Calculated properties

At the mBEEF level, wurtzite-stannite Ag₂HgSnSe₄ shows a theoretical HOMO-LUMO energy gap ΔE_HL of 0.000 eV.

At the DFT-PBEsol level, Sn substituting for In (site 1 of 5) in In5Ga2P5As2 (space group Cm) (1 in 15) shows a theoretical HOMO-LUMO energy gap ΔE_HL of 0.000 eV.

At the vdW-DF3-opt2 level, a neutral Al-on-Sb antisite (site 2 of 3) in GaAl5As3Sb3 (space group Pm) (48-atom cell) (remark: doubtful) shows a theoretical HOMO-LUMO energy gap ΔE_HL of 0.039 eV.

At the DFT (LDA) level, Se_{S}⁰ (site 4 of 5) in Mg₂Pb₅S₅Se₂ (space group Cm, No. 8) (42-site supercell) shows a theoretical HOMO-LUMO energy gap ΔE_HL of 0.110 eV.

At the hybrid DFT (HSE06) level, Au_{Ni} in NiO (space group Fm3̄m, No. 225) (3.7% Au-doped) (remark: not the ground state) shows a theoretical HOMO-LUMO energy gap ΔE_HL of 0.000 eV, a net spin magnetic moment per cell of 51 μ_B and a highest spin moment of any atom of 1.744 μ_B.

At the DFT (LDA) level, As_{Se} (site 2 of 4) in Cd₅Hg₃S₄Se₄ (space group R3m, No. 160) (1 in every 12 substituted) shows a theoretical HOMO-LUMO energy gap ΔE_HL of 0.000 eV.

At the hybrid DFT (HSE06) level, Va_{Hg}⁰ (site 1 of 2) in Cd₂HgTe₃ (space group P3m1, No. 156) (36-site supercell) shows a theoretical HOMO-LUMO energy gap ΔE_HL of 0.000 eV.

At the DFT (r2SCAN) level, As substituting for O (3-fold site) in M-YTaO4 (space group C2/c) (1 in 16) shows a theoretical HOMO-LUMO energy gap ΔE_HL of 0.793 eV.

At the rVV10 level, Cd_{Ga} (next to 1 In and 3 Se) in InGaSSe (space group R3m, No. 160) (1 in every 8 substituted) shows a theoretical HOMO-LUMO energy gap ΔE_HL of 0.000 eV.

At the r2SCAN+D3(BJ)-ATM level, I substituting for S (site 3 of 3) in Cu2SnS3 (space group Cc) (1 in 18) shows a theoretical HOMO-LUMO energy gap ΔE_HL of 0.024 eV.

At the DFT (LDA) level, Si5GeSn4 (space group Imm2) shows a theoretical HOMO-LUMO energy gap ΔE_HL of 0.051 eV.

According to DFT (LDA), Sn₂Si₅CGe₆ (space group P1, No. 1) has a theoretical HOMO-LUMO energy gap ΔE_HL of 0.000 eV.

At the WC level, LiGaSi (space group F4̄3m, No. 216) shows a theoretical HOMO-LUMO energy gap ΔE_HL of 0.090 eV.

At the r2SCAN+rVV10 level, Moᵢ⁰ in MoO₂Cl₂ (space group Cc, No. 9) (30-site supercell) (remark: doubtful) shows a theoretical HOMO-LUMO energy gap ΔE_HL of 0.327 eV.

At the hybrid DFT (HSE06) level, N_{O} in Fr₂NiO₂ (space group I4/mmm, No. 139) (1 in every 10 substituted) shows a theoretical HOMO-LUMO energy gap ΔE_HL of 1.825 eV, a net spin magnetic moment per cell of 9 μ_B and a highest spin moment of any atom of 1.409 μ_B.

According to hybrid DFT (HSE06), Na₂UF₆ (space group P3̄, No. 147) has a theoretical HOMO-LUMO energy gap ΔE_HL of 3.571 eV and a highest spin moment of any atom of 1.673 μ_B.

At the HSEsol level, Y4Sb3Bi (space group Pm-3m) shows a theoretical HOMO-LUMO energy gap ΔE_HL of 0.000 eV.

At the hybrid DFT (HSE06) level, Mg substituting for Cu in YCu3Se3 (space group R-3) (1 in 12) shows a theoretical HOMO-LUMO energy gap ΔE_HL of 0.000 eV.

At the HISS level, Fe_{Cu} in Zn-kapellasite (H₆Cu₃ZnO₆Cl₂) (1 in every 6 substituted) shows a theoretical HOMO-LUMO energy gap ΔE_HL of 2.879 eV, a net spin magnetic moment per cell of 9 μ_B and a highest spin moment of any atom of 3.567 μ_B.

At the AM05 level, Zn substituting for In (next to 2 S and 2 Se) in AgIn5S4Se4 (space group P-42m) (1 in 10) shows a theoretical HOMO-LUMO energy gap ΔE_HL of 0.000 eV.

At the hybrid DFT (HSE06) level, Zn_{Si} (site 4 of 5) in SiC (space group P3m1, No. 156) (1 in every 20 substituted) shows a theoretical HOMO-LUMO energy gap ΔE_HL of 0.000 eV.

According to HSE06+D3(BJ), Cl_{Te} (next to 3 Bi and 3 Sb) in BiSb₃Te₃ (space group C2/m, No. 12) (1 in every 18 substituted) has a theoretical HOMO-LUMO energy gap ΔE_HL of 0.000 eV.

According to DFT-PBEsol, P_{Se} (5-fold site) in RbKFe₂Se₄ (space group C2, No. 5) (1 in every 16 substituted) has a theoretical HOMO-LUMO energy gap ΔE_HL of 0.000 eV.

According to r2SCANh+SOC, P_{N} (site 2 of 4) in Ga₅AlN₄As₂ (space group Cm, No. 8) (1 in every 12 substituted) has a theoretical HOMO-LUMO energy gap ΔE_HL of 0.000 eV.